compound & system & functional & remark & result \\
\hline
InAs & hafnium at the indium position ($\mathrm{Hf_{In}}$), Δμ$_i$ = 0 for all elements, relative to the elemental phases & rev-vdW-DF2 with HSE06 band edges & not checked against measurements & energy of defect formation with the Fermi level at the gap centre -0.42 eV; q minimizing the formation energy E$_f$(q) at E$_F$ = E$_g$/2 above the VBM 1 e \\
process IrO$_2$(OH)(g) + e⁻ → IrO(OH)(g) + O⁺(g) + 2e⁻ & - & B2GP-PLYP-D3(BJ)//ωB97X-D3(BJ) & not checked against measurements & thermodynamic energy threshold E$_{thr}$ at 0 K 18.39 eV \\